C1 N1 Nb2 (#194), (11-20) facet, 7.8 Å film; r2SCAN+SOC; E<sub>vac</sub> − E<sub>F</sub>: 3.59 eV
WMoGe4 (Cmmm), (010) surface, 8.2 Å film; DFT-PBEsol; E<sub>vac</sub> − E<sub>F</sub>: 4.43 eV